Simulation summary

[HSE03] DyNi4Cd (F-43m), In substituting for Cd, 1 in 4 (remark: not the ground state): density of states within about 0.4 eV of the Fermi level = 0.753 states/eV per atom, spin polarisation near the Fermi level = -54.82 %, net spin moment of the cell = 24.94 μB, largest spin moment on one atom = 4.773 μB
[SG4] Ag2BaGa4Pd (R-3m), Cu replacing Pd (CuPd), site fraction 1/4: density of states within about 0.4 eV of the Fermi level = 0.407 states/eV per atom
[rev-vdW-DF2] AgZr3 (Pm-3n), Pd replacing Ag (PdAg), 12.5% Pd substitution: density of states within about 0.4 eV of the Fermi level = 1.178 states/eV per atom
[rev-vdW-DF2] Ca4Pt4Si3Ge (R3): density of states within about 0.4 eV of the Fermi level = 0.298 states/eV per atom
[hybrid DFT (HSE06)] C9Nb16Y2 (C2/m), closely spaced impurity pair: density of states within about 0.4 eV of the Fermi level = 0.384 states/eV per atom
[DFT-PBEsol] AlFe6Ga (Amm2): density of states within about 0.4 eV of the Fermi level = 0.862 states/eV per atom, spin polarisation near the Fermi level = -8.85 %, largest spin moment on one atom = 2.149 μB, energy of mixing from Fe3Ga and Fe3Al in the P63/mmc structure = 2.548 meV/atom
[optB88-vdW] Ge2MoPt2Si (Pmc2_1): density of states within about 0.4 eV of the Fermi level = 0.250 states/eV per atom
[DFT (r2SCAN)] Hf3InTi12 (Imm2): density of states within about 0.4 eV of the Fermi level = 1.098 states/eV per atom, energy of mixing from Ti3In and Ti3Hf in the P63/mmc structure = 21.21 meV/atom
[DFT-PBEsol] CuPdV2 (P4/mmm), Zn replacing Cu (Zn_Cu), site fraction 1/8: density of states within about 0.4 eV of the Fermi level = 1.020 states/eV per atom
[r2SCAN+rVV10] Ti5N (C2/c): density of states within about 0.4 eV of the Fermi level = 0.811 states/eV per atom
[DFT-PBEsol] BNi (Cmcm), Ga replacing Ni (GaNi), site fraction 1/12: density of states within about 0.4 eV of the Fermi level = 0.385 states/eV per atom
[vdW-DF-cx+SOC] CoMgSn (P4/nmm): density of states within about 0.4 eV of the Fermi level = 0.679 states/eV per atom, largest spin moment on one atom = 0.112 μB, largest orbital moment on one atom, in size = 0.004 μB